First-principles data

| compound | symmetry | theory | result |
|---|---|---|---|
| MnOAt₂ | C2/m | HSE06 | calculated band-gap energy 0.00 eV |
| Ba₃PbBr₈ | I4/mmm | r²SCAN | bandgap (r2SCAN, SOC not included) 4.06 eV |
| SrIrAl2 | R-3m | r²SCAN | CIELAB lightness 79; colour parameter a* 0.00; yellowness (b*) 11; CIELAB chroma C* 11 |
| SrLaY₂Co | P4/mmm | r²SCAN | E_form 0.04 eV/atom |
| NaBaPuCl6 | P-31c | r2SCAN+U | volume 32.3 Å^3/atom |
| C13H19NO2 | P-1 | r2SCAN with spin–orbit coupling | energy separation of the spin-split valence bands 0.00 meV; valence-band spin-splitting strength α_v 0.00 eV Å; spin splitting Δ_CB 0.00 meV; conduction-band spin-splitting constant α 0.00 eV Å |
| Nd(HCO₂)₃ | R3m | r²SCAN | average Bader volume of Nd 16.2 Å^3; average Bader volume of H 4.6 Å^3; average Bader volume of C 5.9 Å^3; average Bader volume of O 14.1 Å^3 |
| KSrVO₄ | Pnma | r²SCAN | mean Bader charge on potassium atoms 0.85 e; mean Bader charge on strontium atoms 1.67 e; mean Bader charge on vanadium atoms 2.21 e; mean Bader charge on oxygen atoms -1.18 e |
| Eu₃Sb₅O₁₂ | I4̄3m | r²SCAN | electron effective mass for density of states calculations 7.1 mₑ; effective density of states in the conduction band at 300 K 4.7e+20 per cm³; spacing of the two lowest conduction bands in the spin channel of the CBM 0.00 eV; spin splitting between the conduction band edges 3.31 eV; m_h 7.3 mₑ; DOS effective mass m*_DOS (holes) 8.3 mₑ |
| LaYPt4 | F-43m | r²SCAN | average Bader volume of La 19.5 Å^3; average Bader volume of Y 14.9 Å^3; average Bader volume of Pt 20.4 Å^3 |
| GaV4N2S | P-6m2 | r²SCAN | mean Bader charge on gallium atoms -0.71 e; mean Bader charge on vanadium atoms 1.34 e; mean Bader charge on nitrogen atoms -1.75 e; mean Bader charge on sulfur atoms -1.16 e |
| Ba₂Ce₃S₈ | C2/m | r2SCAN with spin–orbit coupling | energy separation of the spin-split valence bands 0.00 meV; valence-band spin-splitting strength α_v 0.00 eV Å; spin splitting Δ_CB 0.00 meV; conduction-band spin-splitting constant α 0.00 eV Å |